Task: estimate the r2SCAN on r2SCAN+rVV10 geometries result for a polar o-phase (Pca21) ZrO2 (011) film with 8 layers of metal ions and vacuum on both sides (polar axis [001], clean surfaces, cell relaxed in plane, unrelaxed areas, surfaces named by the polarization before relaxation) (remark: not checked against measurements; the film left that phase as it relaxed, and what it became depends on the search).
Answer: excess energy per surface area (mean of both faces, relative to the crystal) 1.015 J/m², energy relative to the bulk monoclinic (P21/c) phase 349.6 meV per cation and vacuum level at the polarization's positive face minus that at its negative face 0.00 eV

Task: estimate the PBEsol on r2SCAN+rVV10 geometries result for a polar o-phase (Pca21) Hf0.5Zr0.5O2 (011) film with 5 layers of metal ions and vacuum on both sides (polarization along the c axis, alternating Hf/Zr layers, bare surfaces) (remark: not checked against measurements; includes the effect of the field from its faces' net charge; it may have no barrier to the lower form; only metastable).
Answer: excess energy per surface area (mean of both faces, relative to the crystal) 1.667 J/m² and energy relative to the bulk monoclinic (P21/c) phase 835.1 meV per cation

Task: estimate the LDA on r2SCAN+rVV10 geometries result for a polar o-phase (Pca21) HfO2 (011) film with 8 layers of metal ions and vacuum on both sides (polar direction c, 37 Å² surface cell with 2 H⁺ attached to the negative face and 2 OH⁻ to the positive face) (remark: not checked against measurements; includes the effect of the field from its faces' net charge; it may have no barrier to the lower form; only metastable).
Answer: excess energy per surface area (mean of both faces, relative to the crystal and free H2O at 0 K) 1.062 J/m² and energy relative to the bulk monoclinic (P21/c) phase and free H2O at 0 K 356.2 meV per cation